Rb5LiO2Te (space group P4/mmm), Mg on Li's site by r2SCAN+rVV10 with HSE06 band edges => unpaired electron count at charge +1 0.00, unpaired electron count at charge 0 1
alpha-PbO2-type germanium dioxide, point defect Si_Ge by r2SCAN with HSE06 band edges => unpaired electron count at charge +1 1, unpaired electron count at charge 0 0.00